| Crystal | Symmetry | Case | Theory | Formation energy E_f [eV] |
|---|---|---|---|---|
| monoclinic CuAu3Mg | C2/c | neutral antisite copper on the magnesium sublattice (CuMg), 30-site supercell, all Δμ = 0 relative to the elemental phases | MACE-MPA-0 (machine-learned potential) | 1.29 |
| MgAuSb | I-4m2 | neutral Mg vacancy, under -2% of biaxial strain in the (001) plane, 24-atom cell, from the pure elements | PET-OMat-S (machine-learned potential) | 0.67 |